Calculations on a neutral V_Mo center in CrMoTa₄ (P4/mmm) (24-atom cell, from the pure elements) with r2SCAN+rVV10 yield a formation enthalpy of 3.01 eV.

With HSE, we obtain for an Au_Ag center (site 3 of 3) in Ag₃Cu₃P₂S₈ (P1) (1 in 6) an a-axis lattice constant of 6.285 angstrom, a unit-cell parameter b of 6.405 angstrom, a unit-cell parameter c of 7.813 angstrom and an atomic volume change ΔΩ/Ω0 of 0.182 %.

Calculations on an As_Ge center (site 2 of 3) in Ge₄Ir (P3₁21) (1 in 24) with GGA-PBEsol yield a substitutional energy of -0.12 eV.

With mTASK, we obtain for a (11-20) film of BaAlSnH (about 11 Å thick (on the ordered crystal's own axes), with I for the outermost H) a VBM depth below vacuum of 4.14 eV.

With GGA-PBEsol, we obtain for Pb₃SeSn₂Te₄ (I4/mmm) (remark: without LO-TO splitting) a highest optical phonon frequency at Γ of 114 cm^-1.

With HSE, we obtain for a Fe_Ag center in AgTi₂ (I4/mmm) (1 in 9) a N(E) within ~0.4 eV of EF of 0.420 states/eV per atom, a spin polarization P close to the Fermi level of -4.49 %, a total spin moment ms of the cell of 2.222 μB and a highest spin magnetic moment among all atomic sites of 3.069 μB.

With HSE, we obtain for the (112̄0) surface plane of C₂GeHf₄Si (P6̄m2) (4.9 Å film) a calculated band-gap energy of 0.00 eV.

Calculations on Zr6BSb2 (P-62m) with r²SCAN yield a calculated band-gap energy of 0.00 eV.

With AM05, we obtain for a Mg_Ti center in Al₆CuTi (P4/mmm) (1 in 4) (remark: doubtful: it includes the strain energy of another functional's geometry) a substitutional energy of 1.47 eV.

Calculations on the (11-20) surface of RhNi2Te6 (P-31m) (13.4 Å film) with r2SCAN+rVV10 yield a WF of 5.03 eV.

With OFR2, we obtain for CuGa₂Pd₃ (P4/mmm) a N(E) within ~0.4 eV of EF of 0.367 states/eV per atom.

Calculations on the (101̄0) surface plane of Al₃RuSc₃Sn₂ (P6̄2m) (18.0 Å film) with r2SCAN+rVV10 yield a γ_surf of 1.38 J/m2.